Computed values

crystal; case; theory; remark; Arrhenius activation energy of the reaction from the adsorbed state at 250 °C [eV]; log10 A (s⁻¹), reaction from the adsorbed state, 250 °C; base-10 logarithm of the unimolecular rate constant from the adsorbed state in s⁻¹ at 250 °C; log10(k_−1/s⁻¹) for the reverse step at 250 °C; lg of the reactive collision probability at the surface at 250 °C
a-SiO2 with an OH site density of 4.1 sites/nm²; "reaction [CHO2]* + HfCl4 → Cl* + [CHO2]HfCl3 at a full inhibitor layer of HCOOH (bound by HCOOH + OH* → CHO2* + H2O; 4.1 per nm²), supercell area 1.45 nm², p_gas = 10 Pa"; transition-state theory on r²SCAN+rVV10; "not checked against measurements; from a constrained structure, not a true saddle; one patch of a glass that a learned potential made; the slab has a lower form; with estimated vibrations"; 1.35; 13.1; 0.1; 4.8; -5.4